{"compound": "amorphous HfO2 with 6.7 F per nm²", "system": "reaction [C4H9S]* + MoO2Cl2 → Cl* + [C4H9S]MoO2Cl at a full inhibitor layer of butanethiol (bound by BuSH + F* → C4H9S* + HF; 4.2 per nm²), less one molecule per cell,, 1.19 nm² cell", "method": "HSE06-D3(BJ)//r2SCAN+rVV10", "remark": "not checked against measurements; one patch of a glass that a learned potential made; other bonds change too; the slab has a lower form", "final-state energy with products adsorbed, relative to reactants at infinite separation [eV]": -1.01, "ΔE_rxn (separated reactants → separated products) [eV]": 0.38}